monoclinic HfO2 (P21/c), Ba on Hf's site next to a vacancy of O, charge -3, spin 1/2, on the O site with 3 Hf at a mean 2.08 Å, about C1 symmetry, nucleus: Hf with 7 O at 2.05 to 2.24 Å, 3.49 Å from the atom with the most spin / HSE06 (remark: hardly checked against measurements for such a metal; the orbital term is left out, and may be large; the isotropic part lacks core polarization) / ¹⁷⁷Hf Fermi contact hyperfine interaction 12.2 MHz / ¹⁷⁷Hf anisotropic hyperfine parameter b (A∥ = a + 2b) 0.53 MHz